Computed values

## Pt2Ca5Sb [I4/mcm]
r2SCAN results
nearest neighbours (Pt–Pt): 2.72 Å
nearest neighbours (Ca–Pt): 2.98 Å
nearest neighbours (Ca–Sb): 3.34 Å

## DyPr3Tl4S8 [R-3m]
r²SCAN+rVV10 results
nearest neighbours (Dy–S): 2.77 Å
nearest neighbours (Pr–S): 2.85 Å
nearest neighbours (Tl–S): 3.21 Å

## Ti2ScP [Cmcm]
r2SCAN results
nearest neighbours (Ti–P): 2.52 Å
nearest neighbours (Sc–P): 2.74 Å

## Zn10Ni2Y [Cmcm]
r2SCAN results
nearest neighbours (Ni–Zn): 2.47 Å
nearest neighbours (Y–Zn): 3.01 Å

## PtCo5 [Cm]
r2SCAN results
nearest neighbours (Co–Co): 2.41 Å
nearest neighbours (Co–Pt): 2.53 Å

## GaPt9Y3B2 [P-3m1]
r2SCAN results
nearest neighbours (Pt–B): 2.09 Å
nearest neighbours (Pt–Ga): 2.53 Å
nearest neighbours (Y–Pt): 2.84 Å

## BaHgSe2O8 [R-3]
r2SCAN results
nearest neighbours (Se–O): 1.65 Å
nearest neighbours (Hg–O): 2.38 Å
nearest neighbours (Ba–O): 2.97 Å

## Al2IrSc [Cmcm]
r2SCAN results
nearest neighbours (Ir–Al): 2.51 Å
nearest neighbours (Sc–Ir): 2.70 Å

## AgHf2C [Cmcm]
r2SCAN results
nearest neighbours (Hf–C): 2.24 Å
nearest neighbours (Ag–Ag): 2.75 Å

## ZnSiF6 [P-31c]
r2SCAN results
nearest neighbours (Si–F): 1.69 Å
nearest neighbours (Zn–F): 2.03 Å

## Ru2Tm5O12 [C2/m]
r2SCAN results
nearest neighbours (Ru–O): 1.92 Å
nearest neighbours (Tm–O): 2.18 Å

## GeF2 [P212121]
r²SCAN+rVV10 results
nearest neighbours (Ge–F): 1.83 Å

## Ir3RhFe4 [Pmmm]
r2SCAN results
nearest neighbours (Fe–Ir): 2.58 Å
nearest neighbours (Fe–Rh): 2.58 Å

## VTaP [P-62m]
r2SCAN results
nearest neighbours (V–P): 2.35 Å
nearest neighbours (Ta–P): 2.59 Å

## AlPt2Mg4Si [P-6m2]
r2SCAN results
nearest neighbours (Pt–Al): 2.49 Å
nearest neighbours (Pt–Si): 2.49 Å
nearest neighbours (Mg–Mg): 2.81 Å
nearest neighbours (Mg–Pt): 2.84 Å

## C10H20I2Si2 [P-1]
r²SCAN+rVV10 results
nearest neighbours (C–H): 1.09 Å
nearest neighbours (C–C): 1.34 Å
nearest neighbours (Si–C): 1.87 Å
nearest neighbours (C–I): 2.12 Å

## Al9Sr2Ba [R-3m]
r2SCAN results
nearest neighbours (Al–Al): 2.75 Å
nearest neighbours (Sr–Al): 3.37 Å
nearest neighbours (Ba–Al): 3.40 Å

## Y3Ag4Ga2 [C2/m]
r2SCAN results
nearest neighbours (Ag–Ga): 2.60 Å
nearest neighbours (Y–Ag): 3.11 Å

## SnLa6Sb2Te3 [C2/m]
r²SCAN+rVV10 results
nearest neighbours (La–Sn): 3.19 Å
nearest neighbours (La–Sb): 3.22 Å
nearest neighbours (La–Te): 3.29 Å

## RbTlS [P3m1]
r²SCAN+rVV10 results
nearest neighbours (Tl–S): 2.85 Å
nearest neighbours (Rb–S): 3.18 Å

## ReAcSr2O6 [P-1]
r2SCAN results
nearest neighbours (Re–O): 1.95 Å
nearest neighbours (Ac–O): 2.44 Å
nearest neighbours (Sr–O): 2.50 Å

## TaKCl6 [C2/c]
r²SCAN+rVV10 results
nearest neighbours (Ta–Cl): 2.35 Å
nearest neighbours (K–Cl): 3.42 Å

## C16H22N2O4S [P1]
r²SCAN+rVV10 results
nearest neighbours (H–N): 1.02 Å
nearest neighbours (C–H): 1.08 Å
nearest neighbours (C–O): 1.22 Å
nearest neighbours (C–N): 1.30 Å
nearest neighbours (C–C): 1.35 Å
nearest neighbours (C–S): 1.70 Å

## Ga2AuPt [C2/m]
r2SCAN results
nearest neighbours (Pt–Ga): 2.57 Å
nearest neighbours (Pt–Au): 2.70 Å